r2SCAN gives Ca2Cu3 (No. 64) a density ρ of 4.54 g/cm³, a decomposition energy (negative if stable) of 10 meV atom⁻¹, a cohesion energy of 3.27 eV atom⁻¹ and a total density of states (TDOS) at EF of 0.48 per eV per atom. r2SCAN predicts that SrNi3B (No. 74) has a shear modulus of elasticity of 50 GPa and a Young's modulus of 131 GPa. r²SCAN+rVV10 gives a (101)-oriented surface of alpha-BaZn2As2 (remark: may be polar) an E_surf of 0.88 J/m^2. r²SCAN+rVV10 predicts that the (0001) surface of Ga2S3 (P-3m1) has an E_surf of 0.14 J/m^2. r2SCAN gives MgIn2GeN4 (Pmn21) a cell volume per atom of 13.6 Å³/atom. r2SCAN gives HfS (P4/nmm) a cell volume per atom of 17.5 Å³/atom. vdW-DF-cx gives Ca3Bi2Te6 (No. 166) a cell volume per atom of 32.7 Å³/atom. r²SCAN+rVV10 predicts that AgF2 (silver difluoride) (No. 60) has a ΔEf of -1.30 eV atom⁻¹. Measurements on AgF2 (Pbca) find a formation enthalpy of -354 kJ/mol (298.15 K). r²SCAN+rVV10 gives a (100)-oriented surface of Bi4Sb3Te (No. 6) an E_surf of 0.37 J/m^2. r²SCAN+rVV10 predicts that the (11-22) surface of FeNbSe3 (P-31c) (remark: perhaps lowered by a distortion) has an E_surf of 0.48 J/m^2. r²SCAN+rVV10, against HSE06's band edges predicts that the point defect Si_C in C5H7ON3S·3H2O (No. 2) has a donor level below the CBM of 3.56 eV, an acceptor ionization energy of 3.03 eV, a deepest defect level measured from the nearest band edge of 1.18 eV, a defect PL peak position of 2.52 eV and a defect capture barrier Eb (classical) of 3.11 eV. HSE06+D3 predicts that Bi2WO4(TeO3)2 (No. 15) has a theoretical band-gap energy of 3.97 eV. r2SCAN gives Mo9O26 (No. 13) a magnetic moment per atom of 0.00 μB per atom. r2SCAN gives the point defect Ni_i in NbSiO4 (No. 141) an Eb of one added Ni atom of -3.93 eV, a V(host + one Ni atom) − V(host) of 10.0 Å³ and a net spin moment change of the simulation cell after inserting one nickel atom of 0.00 μB. r²SCAN+rVV10 gives GdCl2 (P63/mmc) (remark: the magnetic order is undecided) a magnetic moment per atom of 2.67 μB per atom. r2SCAN predicts that TaNb4Ga3 (No. 140) has a density ρ of 9.40 g/cm³, a decomposition energy (negative if stable) of 24 meV atom⁻¹, a cohesion energy of 5.67 eV atom⁻¹ and a total density of states (TDOS) at EF of 0.57 per eV per atom.